Calculated properties

HSE run on Cu4Mg3WO8 [R-3m] finished: computed fundamental gap including spin–orbit effects = 1.72 eV, D_calc = 5.64 g/cm³, formation energy ΔEcp relative to the most competing phases = 61 meV per atom
r2SCAN+rVV10 run on Hg2ZnSe3 [Cc], (010) slab finished: specific surface energy = 0.37 J/m2
r²SCAN run on Ti18S19 [Cm] finished: enthalpy of formation = -1.62 eV atom⁻¹
r²SCAN run on Hf3NiPt2 [Cmcm] finished: D_calc = 15.30 g/cm³, formation energy ΔEcp relative to the most competing phases = 17 meV per atom, atomisation energy per atom = 6.81 eV atom⁻¹
r2SCAN+rVV10 run on BaSiTeO6 [P312], (11-20) slab finished: specific surface energy = 1.21 J/m2
r²SCAN run on ScNbFeAl3 [R-3m], (02-21) slab finished: specific surface energy = 1.83 J/m2
the study of adsorption in HSE06 (starting from r2SCAN's structures) run on NaCl-type terbium phosphide, (100) slab finished: HSE06 ΔE_ads(H) = 0.62 eV, CO adsorption energy (HSE06) = -0.40 eV, HSE06 adsorption energy of H relative to that of CO = 1.02 eV
r2SCAN+rVV10 run on Na2ZrAl5Si2 [I4/mmm] finished: net magnetization = 0.00 μB/atom
r2SCAN+rVV10 run on Ti3Cu2ZnGa6 [P4/mmm] finished: computed E_gap = 0.00 eV
HSE run on Mg13Cd7Zn14SnSe35 [P1] finished: net magnetization = 0.00 μB/atom
r2SCAN+U run on alpha-copper(II) iodate finished: shear modulus = 21 GPa, modulus of elasticity in tension = 53 GPa
r2SCAN+rVV10 run on La2O(CO3)2 [P42/m] finished: enthalpy of formation = -2.57 eV atom⁻¹